- CsCl-type SrCd: PBE+D3(BJ) electronic density of states near the Fermi level (within about 0.2 eV) 0.695 states/eV per atom, mean Fermi velocity ⟨v_F⟩ 5.763 10⁵ m/s
- ZrTi2N3 (space group P-3m1, No. 164), at a pressure of 5 GPa: LDA electronic density of states near the Fermi level (within about 0.2 eV) 0.337 states/eV per atom